DFT results

SOGGA run on Cu3Al3SeS5 (space group P31m) finished: E_f = -0.61 eV atom⁻¹
r2SCAN run on CdHfAs2 (space group R-3m) finished: E_f = -0.56 eV atom⁻¹
optB88-vdW run on Zn4SSe2Te (space group R3m) (remark: doubtful: it includes the strain energy of another functional's geometry) finished: E_f = -0.67 eV atom⁻¹
RPA@r2SCAN run on tungsten digermanide (space group I4/mmm) finished: E_f = 0.06 eV atom⁻¹
PBEsol run on Ti2VMoN2 (titanium vanadium molybdenum nitride) (space group Imm2) finished: E_f = -1.07 eV atom⁻¹
HSE06 run on Ga2Al5P4Bi3 (space group R3m) (remark: doubtful: it includes the strain energy of another functional's geometry) finished: E_f = -0.27 eV atom⁻¹
r2SCAN run on CrSnO2 (chromium tin oxide) (space group P63/mmc) finished: E_f = -1.77 eV atom⁻¹
r2SCAN run on NaTlS5 (sodium thallium sulfide) (space group Cm) finished: E_f = -0.42 eV atom⁻¹